First-principles data

Formula; Space group; Case; Theory; Result
Li2GeWO6; R-3; +3.6% biaxial strain in the (10-10) plane; PBE; "E(ε) − E(0) 25.39 meV per atom; mean in-plane normal stress in the tension-positive convention 11.52 GPa"
Al2GaP4Sc; P4/mmm, No. 123; +1% biaxial strain in the (001) plane; MACE-MPA-0 (machine-learned potential); "E(ε) − E(0) 2.267 meV per atom; mean in-plane normal stress in the tension-positive convention 2.051 GPa"
monoclinic disilver carbonate; -; +3.6% shear strain between [100] and [010]; PBE+D3; "E(ε) − E(0) 0.402 meV per atom; shear component of the stress tensor 0.271 GPa"
L10 FeNi; P4/mmm, No. 123; +2% biaxial strain in the (001) plane, other dimensions held; EAM (force field); "E(ε) − E(0) 15.98 meV per atom; mean in-plane normal stress in the tension-positive convention 11.48 GPa"